## fluorinated bixbyite In2O3(111), with 10.1 F per nm², recoil ejection of F from the surface, momentum imparted along the outward normal to F lying 0.39 Å below the uppermost atom and held to the surface by 2 F-In bonds, 1.78 nm² surface cell at 0 K
DFT (r2SCAN) results
mean length of its F–In bonds with the surface prior to the kick: 2.15 angstrom
q_Bader of the kicked F (before the kick): -0.74 e
average QTAIM charge of the In atoms directly bonded to it before the impulse: 2.08 e